Computed values

Within DFT (PBE), arsenic on the silicon site (As_{Si}) (5-fold site) in CaIn2Si2 [P2, monoclinic] (substituted fraction x = 1/12) (remark: doubtful: it includes the strain energy of another functional's geometry) is found to have a ΔE_sub of -0.89 eV.
A 2D sheet of 2H-tin disulfide [P-3m1, trigonal] (5L) was studied in PET-OMat-S+D3(BJ) (machine-learned potential), where its cleaving energy equals 0.33 J/m^2.
Within r2SCAN meta-GGA, HfZrSi2SeS [Imm2] is found to have a volume per atom of 17.9 Å³/atom.
a (11-20)-oriented Pb3C2Ge surface [P3m1, trigonal] (t_film = 8.0 Å) was studied in PET-MAD-S 1.6 (machine-learned potential), where its γ_surf equals 0.66 J/m^2.
Aluminum on the tin site (Al_{Sn}) in ordered Sn0.25Si0.75C [P-43m, cubic] (substituted fraction x = 1/8) was studied in HSE06+D3(BJ), where its computed max. energy gap near EF equals 2.091 eV, its computed E_LUMO − E_HOMO equals 0.000 eV and its largest local spin magnetic moment μ_spin equals 0.033 μ_B.
Within DFT (PBEsol), silver on the platinum site (Ag_{Pt}) in FePt2Ni3 [P4/mmm, tetragonal] (doped with 12.5% silver) is found to have an electronic density of states near the Fermi level (within about 0.4 eV) of 1.228 states/eV per atom, a near-EF spin polarization of -41.57 %, a total spin magnetic moment of the cell of 19.95 μ_B and a largest local spin magnetic moment μ_spin of 2.727 μ_B.
Within DFT-LDA, tantalum phosphide (TaP) [P-6m2, hexagonal] is found to have an electronic density of states near the Fermi level (within about 0.2 eV) of 0.161 states/eV per atom.
a (100)-oriented Pd2PtCo3O6 surface [C2/m, monoclinic] (t_film = 14.7 Å) was studied in PET-OMAD-S (machine-learned potential), where its γ_surf equals 1.87 J/m^2.